Relaxed structures from a DFT study of the reaction Sc(N(CH3)2)3* → Sc(N(CH3)2)2* + N(CH3)2* on Al/Sc-terminated Al3Sc(111) precovered with 3.4 N(CH3)2 per nm²

They can include metastable forms and reference structures, such as a clean host or a free molecule. Learned potentials proposed many of the starting structures, and made any amorphous part.

A slab (Al84C14H42N7Sc28), relaxed in rev-vdW-DF2 with the first 56 atoms held:
175
Lattice="15.3199 0 0 -7.66 13.2674 0 0 0 27.5" pbc="T T F"
Sc 0 0 6
Al 7.66 0 6
Al 2.736 0.948 6
Al 10.396 0.948 6
Sc 5.471 1.895 6
Al 13.131 1.895 6
Al 0.547 2.843 6
Al 8.207 2.843 6
Al 3.283 3.791 6
Sc 10.943 3.791 6
Al -1.641 4.738 6
Al 6.019 4.738 6
Sc 1.094 5.686 6
Al 8.754 5.686 6
Al -3.83 6.634 6
Al 3.83 6.634 6
Al -1.094 7.581 6
Sc 6.566 7.581 6
Al 1.641 8.529 6
Al 9.301 8.529 6
Sc -3.283 9.477 6
Al 4.377 9.477 6
Al -0.547 10.424 6
Al 7.113 10.424 6
Al -5.471 11.372 6
Sc 2.189 11.372 6
Al -2.736 12.32 6
Al 4.924 12.32 6
Al 6.019 0.316 8.364
Al 13.678 0.316 8.364
Al 1.094 1.264 8.364
Sc 8.754 1.264 8.364
Al 3.83 2.211 8.364
Al 11.49 2.211 8.364
Sc -1.094 3.159 8.364
Al 6.566 3.159 8.364
Al 1.641 4.107 8.364
Al 9.301 4.107 8.364
Sc 4.377 5.054 8.364
Al 12.037 5.054 8.364
Al -0.547 6.002 8.364
Al 7.113 6.002 8.364
Al 2.189 6.95 8.364
Sc 9.848 6.95 8.364
Al -2.736 7.897 8.364
Al 4.924 7.897 8.364
Sc 0 8.845 8.364
Al 7.66 8.845 8.364
Al -4.924 9.793 8.364
Al 2.736 9.793 8.364
Al -2.189 10.74 8.364
Sc 5.471 10.74 8.364
Al 0.547 11.688 8.364
Al 8.207 11.688 8.364
Sc -4.377 12.636 8.364
Al 3.283 12.636 8.364
Sc -1.075 12.034 10.609
Al 4.37 0.63 10.733
Sc 2.185 2.525 10.715
Al 9.839 2.565 10.735
Sc 7.653 4.424 10.712
Al 2.721 5.366 10.748
Al 5.503 6.313 10.731
Sc 8.807 10.124 10.741
Al 1.647 12.949 10.734
Sc 12.052 0.67 10.841
Al -0.528 1.596 10.783
Al 7.166 1.597 10.752
Al 4.903 3.537 10.778
Al 12.629 3.486 10.823
Al 0.022 4.467 10.77
Al 10.381 5.379 10.759
Sc -2.167 6.375 10.755
Al 8.23 7.247 10.756
Al 0.588 7.302 10.785
Al -4.349 8.235 10.773
Sc 3.328 8.233 10.822
Al 6.026 9.222 10.823
Al 1.133 10.138 10.785
Al 3.86 11.089 10.781
Al 6.6 12.037 10.782
Al -5.999 12.975 10.783
Al -1.618 9.183 10.862
Al -3.815 11.075 10.868
Al 10.169 0.989 12.973
Sc 5.479 1.922 13.027
Al -1.571 4.785 13.003
Al 3.891 6.419 12.966
Al 11.333 6.567 13.018
Al 9.261 8.372 13.004
Al -0.524 10.5 12.969
Al 7.17 10.508 13.006
Al -2.676 12.389 13.022
Al 7.589 0.073 13.092
Al 2.824 0.912 13.139
Al 0.481 2.896 13.064
Al 1.577 8.624 13.13
Al 4.993 12.226 13.115
Al 3.319 3.728 13.228
Sc 10.959 3.729 13.22
Sc 6.51 7.571 13.186
Al 8.18 2.856 13.27
Al 6.024 4.713 13.268
Al 8.734 5.661 13.306
Sc 0.031 0.051 13.439
Al 13.178 1.952 13.4
Sc 1.13 5.728 13.431
Al -1.012 7.705 13.372
Al 4.461 9.53 13.391
Al -5.43 11.44 13.386
Sc 2.184 11.43 13.406
Sc -3.313 9.469 13.488
N 12.133 2.625 14.938
N 5.296 8.536 14.91
N -2.052 8.257 14.979
N -4.64 10.613 15.027
H 11.011 0.8 15.186
H 3.594 7.258 15.164
H -2.929 6.334 15.25
H 9.214 9.071 15.302
H -1.832 4.224 15.388
H 6.862 9.928 15.351
H -1.465 10.287 15.358
H -3.271 12.217 15.439
N -0.022 0.161 15.505
N 1.113 5.859 15.496
N 2.042 11.644 15.458
H 0.838 3.763 15.618
H 0.089 12.461 15.596
H 1.584 1.532 15.714
C 4.418 7.702 15.748
C 11.372 1.667 15.768
C -2.515 7.162 15.848
H 3.954 10.827 15.831
H 6.013 12.112 15.801
C 12.815 3.516 15.897
H 1.371 7.921 15.894
C 6.229 9.181 15.853
C -1.488 9.302 15.86
C -5.545 9.822 15.883
C -4.027 11.598 15.946
H 10.492 2.151 16.23
H 4.978 6.871 16.216
H -0.453 9.086 16.174
C 0.936 12.169 16.237
C 0.832 1.006 16.323
C 1.022 4.63 16.269
H 6.894 8.43 16.322
C 1.262 6.961 16.422
H 9.041 10.471 16.399
C 3.09 11.235 16.376
H -4.791 12.278 16.365
C 6.74 12.699 16.38
H 12.081 4.101 16.483
H -1.69 6.751 16.459
H -3.314 7.508 16.53
H 12.006 1.263 16.579
H 13.429 2.934 16.612
H 3.958 8.306 16.553
H -4.972 9.278 16.657
H 5.686 9.695 16.669
H 1.959 4.431 16.833
H -2.111 9.403 16.765
H -3.535 11.083 16.789
H 1.236 13.065 16.823
H 0.241 1.767 16.876
H 13.831 0.118 17.043
H 0.197 4.676 17.013
H 0.564 11.419 16.969
H 3.453 12.085 16.995
H 1.374 0.412 17.09
H 2.152 6.824 17.073
H 0.392 7.037 17.11
H 2.729 10.456 17.084
H 7.293 12.005 17.05
